RuAl (ruthenium aluminide) [Pm-3m], substitutional Hf on the Ru sublattice at an anti-phase boundary on (110), with a shift of 1/2[1-11], after sliding sideways from the ideal structure by DFT (r2SCAN) → nearest-neighbour distance of Hf at the site closest to the fault plane 2.679 Å, nearest-neighbor distance of Hf far from the fault 2.785 Å, defect relaxation volume away from the fault, in the bulk-like region 9.8 Å³